Compound	Symmetry	Theory	Remark	ΔE_f [eV atom⁻¹]
TaNbNi2	Imma	vdW-DF2	-	-0.23
InMg2Ni3	P63/mmc	MACE-MPA-0 (machine-learned potential)	-	-0.17
Sb2SnSr2	P4/mbm	r2SCAN	-	-0.82
N2Nb3	R-3c	TM	doubtful: it includes the strain energy of another functional's geometry	-1.11
Ag2AlGaSSe3	P1	BEEF-vdW	doubtful: it includes the strain energy of another functional's geometry	-0.56
ordered Ta1.5Nb0.5Ru3	Amm2	r2SCAN	-	-0.27
Au2BaMgZn2	P-3m1	r2SCAN	-	-0.55
Nb5Ni6Ti	Immm	PET-OMat-S (machine-learned potential)	-	-0.18